Computed values

undercoordinated C site (three Si neighbors, one dangling bond) to which S has been added near the boundary between SiO<sub>2</sub> and the polar planes of 4H-SiC, at a depth of 1.0 Å in 4H-SiC, measured from interface 2 between its C face (000-1) and SiO<sub>2</sub> by HISS (remark: one site in one model; the site was built around H, so may be tight; a lower structure may be missing; not checked against measurements) → passivation reaction energy (negative if exothermic) exchanging atoms with orthorhombic S8 (Fermi level at mid-gap of 4H-SiC) 1.11 eV, passivation reaction energy (negative if exothermic) from H2S, releasing H2 (Fermi level at mid-gap of 4H-SiC) 1.60 eV
Ga dangling bond (backed by three N) after S addition, near the interface of SiO<sub>2</sub> on the polar faces of GaN, 0.7 Å deep in GaN, interface 1, Ga-face (0001) GaN/SiO<sub>2</sub> by DFT (r2SCAN) (remark: one site in one model; the site was built around H, so may be tight; a lower structure may be missing; the passivant also bonds to other atoms; not checked against measurements) → passivation reaction energy (negative if exothermic) exchanging atoms with orthorhombic S8 (Fermi level at mid-gap of GaN) 0.08 eV, passivation reaction energy (negative if exothermic) from H2S, releasing H2 (Fermi level at mid-gap of GaN) 0.37 eV